Computed values

formula & space group & method & result \\
\hline
Bi1 Nb1 Zr3 & C2/m & DFT-r2SCAN & perceptual lightness L* 79; a* value 1; CIELAB b* 1; chroma C* 1 \\
Mg2 P2 Zn1 & P3m1 & r2SCAN shifted to the HSE06 gap & RI at 589 nm (polarization ⊥ c) 3.34; n$_c$(589 nm) 3.48 \\
Eu2CuS3 & Pnma & DFT-r2SCAN & site-resolved magnetic moment (Cu) -0.10 μ_B \\
F2 Ge2 Mn1 Te2 & P$\bar{4}$m2 & r2SCAN shifted to the HSE06 gap & RI at 589 nm (polarization ⊥ c) 4.76; n$_c$(589 nm) 3.78 \\